DFT results

[r2SCAN+SOC] ZrNb2 (space group Fmmm), (010) surface, 9.9 Å film (remark: doubtful: it includes the strain energy of another functional's geometry): specific surface energy = 1.85 J/m^2
[DFT-PBEsol] Sr6GaN5 (space group P63/mcm), neutral Cu interstitial, 24-atom cell: maximum displacement of a host atom from its unrelaxed position = 0.063 Å